{"formula": "hydroxylated wurtzite ZnO(0001), with 5.6 bridging OH per nm²", "case": "surface Zn atom (bonded to 5 O; 1.2 Å below the adsorbate-free surface's top heavy atom; one of 2 alike) beside intact adsorbed iPrOH, coverage 0.92 per nm²", "xc": "r²SCAN on r²SCAN+rVV10 geometries", "remark": "the slab has an unscreened polarization field; at best metastable, as a reacted form is lower; a bond of the surface opens", "initial-state Bader charge of Zn (no core hole) [e]": 1.33, "final-state partial charge on Zn from Bader analysis, including the charge of the core hole [e]": 1.91, "max–min spread in initial-state Zn 2p3/2 chemical shifts among like atoms [eV]": 0.09}
{"formula": "cadmium selenide (CdSe)", "sg": "P63mc", "case": "substitutional Zn solute on the Cd site at the (0001) deformation fault (I2), in the q = 0 charge state", "xc": "r²SCAN (VASP)", "Bader charge of Zn at the site nearest the fault plane [e]": 0.8, "d_min(Zn–Se) at the site closest to the fault plane [Å]": 2.487, "off-center displacement of Zn at the site closest to the fault plane [Å]": 0.00, "Q_Bader(Zn), far from the fault [e]": 0.8, "d_min(Zn–Se) far from the fault [Å]": 2.486, "distance of the Zn atom from its ideal site in the bulk-like region far from the fault [Å]": 0.01}
{"formula": "zinc-blende ZnSe", "sg": "F-43m", "case": "interstitial H next to interstitial H, charge 0", "xc": "r2SCAN", "avg. Bader charge (4 Zn sites, 2.5 Å from defect center) [e]": 0.81, "avg. Bader charge (6 Se sites, 2.9 Å from defect center) [e]": -0.79, "avg. Bader charge (6 Zn sites, 4.7 Å from defect center) [e]": 0.80, "avg. Bader charge (2 Se sites, 4.9 Å from defect center) [e]": -0.80}
{"formula": "interstitially incorporated Zn in amorphous Nb2O5", "case": "q = +2, cell-to-cell mean", "xc": "r2SCAN", "remark": "a learned potential made the glass", "Zn Bader charge, initial configuration of migration [e]": 1.42, "M_tot (initial state of migration) [Bohr magnetons]": 0.0, "closest-atom distance from Zn at the starting site for migration [Å]": 1.96, "strain energy of the amorphous host at the initial state of the hop [eV]": 1.81}
{"formula": "zinc-blende ZnS", "case": "S-site Cl adjacent to Zn-site Na, in the q = 0 charge state", "xc": "r2SCAN", "avg. Bader charge (3 Zn sites, 3.0 Å from defect center) [e]": 0.96, "avg. Bader charge (3 S sites, 3.3 Å from defect center) [e]": -1.02, "avg. Bader charge (5 S sites, 3.9 Å from defect center) [e]": -0.94, "avg. Bader charge (3 S sites, 4.6 Å from defect center) [e]": -0.93, "avg. Bader charge (2 Zn sites, 5.1 Å from defect center) [e]": 0.94}
{"formula": "iridium oxide (IrO2)", "sg": "P42/mnm", "case": "vacancy-assisted Zn migration, replacing iridium, with an iridium-site vacancy as its partner", "xc": "r2SCAN", "remark": "a structure wasn't relaxed in its final electronic state", "q_Bader(Zn) at the transition state [e]": 1.44, "Zn magnetic moment at the saddle point [Bohr magnetons]": 0.01, "V_rel (saddle point) [Å^3]": -0.2, "d_min(Zn-O) at the TS [Å]": 1.92}